DFT (PBEsol) run on Mo2TlO2Cl7 (P-1, #2), Sb-on-Mo substitution (5-fold site), 1 of 8 replaced finished: substitution energy = 3.39 eV
WC run on Ga6ZrMg (P4/mmm, #123), Cd-on-Ga substitution (site 2 of 2), 1 of 24 replaced (remark: doubtful: it includes the strain energy of another functional's geometry) finished: substitution energy = 0.34 eV
DFT (r2SCAN) run on n = 2 Ruddlesden–Popper Ti2Sr3O7, Ni-on-Ti substitution, 1 of 4 replaced finished: substitution energy = 8.13 eV
DFT (r2SCAN) run on Cr2PdTe4 (I4_1/amd, #141), Ti-on-Cr substitution, 1 of 8 replaced finished: substitution energy = -1.02 eV
DFT (r2SCAN) run on NiCo3Fe (R3m, #160), Cr-on-Fe substitution, 1 of 7 replaced (remark: doubtful) finished: substitution energy = 0.66 eV
PET-OMat-S (machine-learned potential) run on RuCoSrGe2 (I-4m2, #119), Ir-on-Co substitution, 1 of 5 replaced finished: substitution energy = -0.71 eV
PET-OMAD-S (machine-learned potential) run on Tl3ClBr2 (C2/m, #12), S-on-Cl substitution, 1 of 5 replaced finished: substitution energy = 1.69 eV
BEEF-vdW run on CoCuAl2 (Fm-3m), Zn substituting for Cu, 1 in 8 (remark: doubtful) finished: substitution energy = 0.67 eV